Computed values

Formula, Space group, System, observed, Functional, Remark, Result
Bi1 Ni2 Sn1, #187, on the lattice of Cu2SnBi, -, revPBE, -, density of states within about 0.2 eV of the Fermi level 0.614 states/eV per atom
c-boron phosphide, -, -, "Poisson's ratio = 0.19, Vickers hardness = 33 GPa (indentation), Debye temperature = 985 K", rev-vdW-DF2, -, Poisson's ratio (Hill average) 0.125; Vickers hardness (empirical estimate) 24.58 GPa; longitudinal speed of sound in a polycrystal 11.29 km/s; transverse speed of sound in a polycrystal 7.394 km/s; elastic Debye temperature 1064 K
Fe1 Mn2 Pd9, #123, -, -, PBE, -, net moment 1.13 μB per atom
zirconium dioxide, #137, -, -, WC, doubtful: it includes the strain energy of another functional's geometry, energy relative to the Pca21 structure 8.24 meV/atom
I6 Mn1 Nb1, #162, -, -, rev-vdW-DF2, -, density 5.392 g/cm³; mean distance to the nearest neighbour 2.804 Å; lattice constant a 7.076 Å; lattice constant c 6.458 Å; mean distance from the I site to its 2 nearest neighbours 2.815 Å
ordered KCl0.5Br0.5, #12, +4.5% shear strain between [100] and [010], -, HSE06, -, calculated smallest direct gap 5.830 eV
La3 Sn4, #63, -0.75% uniaxial strain along [010], -, PBE, -, longest distance from La to its first shell of neighbours 3.566 Å; mean transverse strain 0.217 %
ordered TiSe0.25S1.75, -, "sheet, +1.5% uniaxial strain along a shortest lattice vector", -, HSEsol, "doubtful: the cells may differ in a second way, such as a distortion that only some of them made, so their differences needn't come from the stated change", electron affinity 5.46 eV
Ge2 Sb1 Sc1 Te5, #156, -, -, HSE06, -, calculated band gap 0.65 eV
Ge1 Sb2 Se1 Te3, -, "sheet, -1% uniaxial strain along a shortest lattice vector", -, HSE06, -, calculated smallest direct gap 0.724 eV
Au1 Bi2 Ni1 Sn6, #5, -0.75% biaxial strain in the (010) plane, -, PET-OMat-S (machine-learned potential), -, "energy relative to the unstrained cell 0.882 meV/atom; mean in-plane stress, positive in tension -0.716 GPa"
Ba1 Tl2, #194, +1% biaxial strain in the (0001) plane, -, PBEsol, doubtful, density of states within about 0.2 eV of the Fermi level 0.183 states/eV per atom
iron, #139, -1.2% biaxial strain in the (110) plane, -, MEAM (force field), -, "highest zone-centre vibration of the computed cell 248.7 cm⁻¹; energy relative to the unstrained cell 4.185 meV/atom; mean in-plane stress, positive in tension -4.322 GPa"
ordered Sn0.75Ge0.25O, #8, +1% uniaxial strain along [001], -, LDA, -, calculated band gap 0.55 eV
Ga1 N4 Sc2 Y1, #139, -, -, LDA, -, bulk modulus 207 GPa
potassium niobium oxide, #38, +2% uniaxial strain along [100], -, HSE06@PBE, -, calculated band gap 3.87 eV